Simulation summary

low-density a-InGaZnO$_4$ (ρ = 5.53 g/cm³), O atom (bonded to 2 In and 1 Ga; 2.77 Å from the defect) at an O vacancy (charge +2; the missing O was bonded to 1 In and 2 Ga; nearest metals In at 2.1 Å, Ga at 2.6 Å, Ga at 2.6 Å, In at 3.3 Å and Zn at 3.4 Å); LAK on r²SCAN geometries (remark: such values missed their lab check; a learned potential made the glass); ¹⁷O quadrupolar coupling constant C_Q: 5.30 MHz